DFT results

Q: What does r²SCAN+D3(BJ)-ATM give for Zn5In2S8 in I-4m2, tetragonal?
A: The average high-frequency dielectric constant is 5.566, the directionally averaged long-wavelength refractive index is 2.359 and the refractive index difference ne − no is 0.005.

Q: What does r2SCAN give for Ba4N2FI in R-3m (remark: doubtful)?
A: The average high-frequency dielectric constant is 5.193 and the directionally averaged long-wavelength refractive index is 2.279.

Task: estimate the AK13 result for CaTlO6I in P312.
Answer: average high-frequency dielectric constant 3.455 and directionally averaged long-wavelength refractive index 1.859

Q: What does PBEsol give for TeS in P1, triclinic (-1% biaxial strain in the (001) plane) (remark: doubtful)?
A: The average high-frequency dielectric constant is 23.79 and the directionally averaged long-wavelength refractive index is 4.878.

Task: estimate the r2SCAN result for AlGa3S6 in P1, triclinic.
Answer: average high-frequency dielectric constant 5.202 and directionally averaged long-wavelength refractive index 2.281

Task: estimate the PBEsol result for Ac2NSeI in C2/m, monoclinic.
Answer: average high-frequency dielectric constant 6.428 and directionally averaged long-wavelength refractive index 2.535

Task: estimate the AM05 result for BaBiSbO6 in P312, trigonal.
Answer: average high-frequency dielectric constant 3.841, directionally averaged long-wavelength refractive index 1.960 and refractive index difference ne − no -0.247

Q: What does r²SCAN+D3(BJ) give for InGaAl2P4 in Cm (-4.5% biaxial strain in the (001) plane)?
A: The average high-frequency dielectric constant is 8.354 and the directionally averaged long-wavelength refractive index is 2.890.

Task: estimate the PBEsol result for AgPS3 in Immm (remark: doubtful).
Answer: average high-frequency dielectric constant 6.055 and directionally averaged long-wavelength refractive index 2.461

Q: What does PBEsol give for Cs6OSe2 in P-3m1?
A: The average high-frequency dielectric constant is 4.552, the directionally averaged long-wavelength refractive index is 2.134 and the refractive index difference ne − no is 0.017.

Task: estimate the PBEsol result for K2AsOF5 in I4mm, tetragonal.
Answer: average high-frequency dielectric constant 2.114, directionally averaged long-wavelength refractive index 1.454 and refractive index difference ne − no 0.020

Task: estimate the PBEsol result for BeCd3SeTe3 in Cm (on the lattice of BeZn3SeTe3) (remark: doubtful).
Answer: average high-frequency dielectric constant 8.957 and directionally averaged long-wavelength refractive index 2.993